DFT results

| Compound | Case | Theory | Remark | Result |
|---|---|---|---|---|
| extra Cs atom in organosilicate glass (SiCOH), CH₂ bridge fraction 25% | charge +1, mean over cells | DFT-r2SCAN | the glass is a bond-switching model | Bader charge of Cs in the initial state of the migration 0.93 e; total magnetization at the starting point of the migration path 0 μ_B; distance between Cs and the closest neighboring atom in the initial configuration for migration 3.00 Å; strain energy of the amorphous host at the initial state of the hop 0.21 eV |
| one Cs atom on free-standing monolayer 1H-MoS2 with O in place of one S of the upper face | where it lands from above | r2SCAN+rVV10 | - | Bader charge on the Cs atom 0.91 e; nearest-neighbor Cs–O distance 2.76 Å |